DFT results

crystal	symmetry	system	method	remark	C–N stretching force constant for the 3 nearest N atoms among the neighbors of C and of its initial site [eV/Å²]	radial force constant for the 4th shortest C–N contact (counting N atoms neighbouring C or its unrelaxed site) [eV/Å²]
wurtzite InN	P63mc	C on In's site, charge +1, C relaxed off the site	DFT (PBEsol)	from a small supercell, whose images affect the defect strongly; the host's gap nearly or wholly closes in this functional	12.7	-0.5